Simulation summary

Q: What does LAK give for the BaTeO4 (001) surface in P21/c (t_film = 13.5 Å)?
A: The ionization energy is 5.6 eV.

Task: estimate the r2SCAN result for a neutral missing zinc atom (VZn) (10-fold site) in intermetallic SrAg9Zn3 in C2/m (supercell size: 26 atoms).
Answer: mean outward shift of the defect site's first shell of neighbours -0.037 Å and largest shift of a host atom 0.073 Å

Q: What does HSE06 give for Zr substituting for Y in YInGeS4 in P21 (1 in 4)?
A: The lattice constant a is 6.465 Å, the lattice constant b is 6.658 Å, the lattice constant c is 8.691 Å, the mean distance from the doped site to its 7 nearest neighbours is 2.730 Å and the change in volume per atom is -1.509 %.

Task: estimate the BEEF-vdW result for intermetallic PdCu4Ni2 in P-1.
Answer: density of states within about 0.4 eV of the Fermi level 0.889 states/eV per atom

Task: estimate the r2SCAN result for the intermetallic TiNb2Ru3 (11-20) surface in P-3m1 (t_film = 8.8 Å).
Answer: work function 4.5 eV

Task: estimate the HISS result for intermetallic Zr3MoRh2 in P4/mmm.
Answer: density of states within about 0.4 eV of the Fermi level 0.446 states/eV per atom

Task: estimate the optPBE-vdW result for CdGa6N2P5 in C2 (middle pair) (remark: doubtful: it includes the strain energy of another functional's geometry).
Answer: interaction energy of the pair (negative for attraction) -0.147 eV

Task: estimate the PBEsol result for Pt substituting for Ta in M-type GdTaO4 in C2/c (1 in 4).
Answer: substitution energy 10.1 eV